DFT results

Task: estimate the r2SCAN+rVV10 result for tetragonal-phase (P4mm) BaTiO$_{3}$(001) with RuO$_{2}$-terminated SrRuO$_{3}$(001) top and bottom contacts shorted together (17 cation planes thick, ending in BaO, cubic perovskite SrRuO3 strained to fit the film, abrupt single-domain model, at the interface that the polarization points toward) (remark: not checked against measurements).
Answer: O(film)–Ru(electrode) contacts per unit interface area 6.4 per nm², closest O(film)···Ru(electrode) contact 2.05 Å, average O–Ru contact length (O in the film, Ru in the electrode) 2.05 Å, Ba(film)–O(electrode) contacts per unit interface area 25.4 per nm², closest Ba(film)···O(electrode) contact 2.81 Å and average Ba–O contact length (Ba in the film, O in the electrode) 2.81 Å

Q: What does r2SCAN+rVV10 give for an orthorhombic (Pca2_1) Hf$_{0.5}$Zr$_{0.5}$O$_{2}$(111) ferroelectric capacitor with Ru(0001) electrodes at zero bias (6 cation planes thick, ordered alloy, hcp Ru strained to fit the film, abrupt single-domain model, polarization counted from cubic fluorite, with W in place of all the outermost cations and 1 O added for each outermost cation at its top interface, polarized away from the top interface, at the interface that the polarization points toward) (remark: not checked against measurements; the film became distorted at an interface)?
A: The O(film)–Ru(electrode) contacts per unit interface area is 6.6 per nm², the closest O(film)···Ru(electrode) contact is 2.04 Å, the average O–Ru contact length (O in the film, Ru in the electrode) is 2.09 Å, the Zr(film)–Ru(electrode) contacts per unit interface area is 17.7 per nm², the closest Zr(film)···Ru(electrode) contact is 2.95 Å and the average Zr–Ru contact length (Zr in the film, Ru in the electrode) is 3.40 Å.

Q: What does r2SCAN+rVV10 give for a shorted MIM capacitor with a monoclinic (P21/c) ZrO$_{2}$(001) dielectric and Ru(0001) electrodes (8 cation planes thick, clamped to the polar phase's lattice, twofold axis a along the polar phase's long axis, hcp Ru strained to fit the film, abrupt single-domain model, at the wider of its two interfaces) (remark: not checked against measurements; the electrode is strained by up to 5.5%)?
A: The O(film)–Ru(electrode) contacts per unit interface area is 11.3 per nm², the closest O(film)···Ru(electrode) contact is 2.11 Å, the average O–Ru contact length (O in the film, Ru in the electrode) is 2.18 Å, the Zr(film)–Ru(electrode) contacts per unit interface area is 26.3 per nm², the closest Zr(film)···Ru(electrode) contact is 2.89 Å and the average Zr–Ru contact length (Zr in the film, Ru in the electrode) is 3.32 Å.

Task: estimate the r2SCAN+rVV10 result for an MFM capacitor of tetragonal (P4mm) KNbO$_{3}$ (001) with its Ru-terminated RuAl(001) top and bottom electrodes shorted (17 cation planes thick, ending in KO, CsCl-type RuAl strained to fit the film, abrupt single-domain model, at the interface that the polarization points away from) (remark: not checked against measurements; the electrode is strained by up to 5.8%).
Answer: O(film)–Ru(electrode) contacts per unit interface area 6.3 per nm², closest O(film)···Ru(electrode) contact 1.91 Å, average O–Ru contact length (O in the film, Ru in the electrode) 1.91 Å, K(film)–Ru(electrode) contacts per unit interface area 31.7 per nm², closest K(film)···Ru(electrode) contact 2.69 Å and average K–Ru contact length (K in the film, Ru in the electrode) 3.42 Å

Q: What does r2SCAN+rVV10 give for tetragonal-phase (P4mm) PbTiO$_{3}$(001) with RuO$_{2}$-terminated SrRuO$_{3}$(001) top and bottom contacts shorted together (25 cation planes thick, ending in PbO, cubic perovskite SrRuO3 strained to fit the film, abrupt single-domain model, at the interface that the polarization points toward) (remark: not checked against measurements)?
A: The O(film)–Ru(electrode) contacts per unit interface area is 6.6 per nm², the closest O(film)···Ru(electrode) contact is 2.12 Å, the average O–Ru contact length (O in the film, Ru in the electrode) is 2.12 Å, the Pb(film)–O(electrode) contacts per unit interface area is 26.6 per nm², the closest Pb(film)···O(electrode) contact is 2.53 Å and the average Pb–O contact length (Pb in the film, O in the electrode) is 2.53 Å.

Task: estimate the r2SCAN+rVV10 result for an orthorhombic (Pca2_1) HfO$_{2}$(111) ferroelectric capacitor with Ru(0001) electrodes at zero bias (4 cation planes thick, hcp Ru strained to fit the film, abrupt single-domain model, polarization counted from cubic fluorite, at the interface that the polarization points away from) (remark: not checked against measurements).
Answer: O(film)–Ru(electrode) contacts per unit interface area 11.1 per nm², closest O(film)···Ru(electrode) contact 1.98 Å, average O–Ru contact length (O in the film, Ru in the electrode) 2.20 Å, Hf(film)–Ru(electrode) contacts per unit interface area 33.4 per nm², closest Hf(film)···Ru(electrode) contact 2.98 Å and average Hf–Ru contact length (Hf in the film, Ru in the electrode) 3.44 Å